Q: What does phonons alone in r2SCAN, at 300 K give for Be₂Nb₅Si (space group I4/mcm) (spin-orbit: if heavy)?
A: The r2SCAN electron-phonon resistivity at room temperature, SOC-corrected where applicable is 77.41 μΩ cm and the electron mean free path λ at room temperature (r2SCAN, with any SOC correction) is 2.5 nm.

Task: estimate the phonons alone in r2SCAN, at 300 K result for CoNi3Si8 (space group Pm-3m) (spin-orbit: if heavy).
Answer: r2SCAN electron-phonon resistivity at room temperature, SOC-corrected where applicable 7.87 μΩ cm and electron mean free path λ at room temperature (r2SCAN, with any SOC correction) 30.2 nm

Task: estimate the phonons alone in r2SCAN, at 300 K result for CuMg₄Rh (space group P4/nbm) (spin-orbit: if heavy).
Answer: r2SCAN electron-phonon resistivity at room temperature, SOC-corrected where applicable 14.12 μΩ cm and electron mean free path λ at room temperature (r2SCAN, with any SOC correction) 17.5 nm

Q: What does phonons alone in r2SCAN, at 300 K give for ORb₅ (space group P4/mbm) (spin-orbit: if heavy) (remark: relaxed again to a volume 9% larger than its try's)?
A: The r2SCAN electron-phonon resistivity at room temperature, SOC-corrected where applicable is 12.92 μΩ cm and the electron mean free path λ at room temperature (r2SCAN, with any SOC correction) is 32.9 nm.